Calculated properties

| formula | space group | functional | remark | energy of mixing ΔE_mix (reference states: LiZnP and LiZnAs, both in space group F-43m) [meV/atom] |
|---|---|---|---|---|
| Li4Zn4AsP3 | P-43m | WC | doubtful: it includes the strain energy of another functional's geometry | 3.536 |